Calculated properties

tetragonal In11Cu9Se20 (#82) by r2SCAN+rVV10 → minimum Cu–Se interatomic distance 2.41 Å, minimum In–Se interatomic distance 2.60 Å
monoclinic GaSi2Te6 (#15) by HSE06 → calculated E_gap 0.0 eV
K2SrOsO6 (I4/m) by r2SCAN → E_hull 0.0 meV atom⁻¹, atomisation energy per atom 4.70 eV per atom, ρ 4.84 g/cm3, E_form (SOC) -1.834 eV per atom
tetragonal Al3Y5C4 (#127) by r2SCAN → ρλ along the worst axis 40.2 ×10⁻¹⁶ Ω m²
rhombohedral NdRbS2 (#166) by r2SCAN+rVV10 → C11 88.7 GPa, C12 25.0 GPa, C13 26.5 GPa, C33 73.1 GPa, C44 27.7 GPa, C14 10.5 GPa
Ba2Pt4InGe3 (P-4m2) by r2SCAN → In 5p orbital occupancy per atom 2.0, occupied In 5p band center relative to the Fermi level -3.62 eV, Ge 4s orbital occupancy per atom 1.6, occupied Ge 4s band center relative to the Fermi level -8.71 eV, Ge 4p orbital occupancy per atom 3.0, occupied Ge 4p band center relative to the Fermi level -3.45 eV
monoclinic Ni3Co4V2 (#12) by r2SCAN → volume per atom 11 Å3/atom
monoclinic Pd2NiNa3O6 (#12) by r2SCAN+U → minimum Pd–O interatomic distance 2.03 Å, minimum Ni–O interatomic distance 2.07 Å, minimum Na–O interatomic distance 2.32 Å
monoclinic TiPO4F (#15) by r2SCAN → mean Ti Bader volume 6.7 Å³, mean P Bader volume 2.7 Å³, mean O Bader volume 15.2 Å³, mean F Bader volume 13.6 Å³
trigonal Cu2CaBaSi2 (#164) by r2SCAN → plasma frequency 4.79 eV, v_F,rms 5.35 ×10⁵ m/s, λ × ρ_0 13.4 ×10⁻¹⁶ Ω m², ħω_p,min 2.37 eV, largest intraband plasma frequency 5.62 eV, best-axis ρλ 10.5 ×10⁻¹⁶ Ω m²
trigonal PaCrPbO6 (#149) by HSE06 → calculated minimum vertical gap between the valence and conduction bands 3.15 eV, calculated band gap in the presence of spin-orbit coupling 2.89 eV
orthorhombic Al3IrSr (#74) by r2SCAN → average interband dielectric loss factor ε″ over the 800–2500 nm band 15
rhombohedral Ga4Pd2RhLa (#166) by r2SCAN → E_f -0.7 eV per atom
orthorhombic BiCs2Sb2 (#69), 121Sb Mössbauer spectroscopy by r2SCAN+rVV10 → Sb IS vs. InSb -1.03 mm/s, signed quadrupole coupling constant (QCC) of Sb 12.41 mm/s, principal component of the electric field gradient at the antimony site -28.3 ×10²¹ V/m², asymmetry parameter η of the Sb EFG tensor 0.49
monoclinic CeAsO3 (#11) by r2SCAN+U → average net Bader charge per Ce atom 2.22 e, average net Bader charge per As atom 1.71 e, average net Bader charge per O atom -1.31 e
orthorhombic Pd2Rh2La3Ge4 (#71) by r2SCAN → volume per atom 21 Å3/atom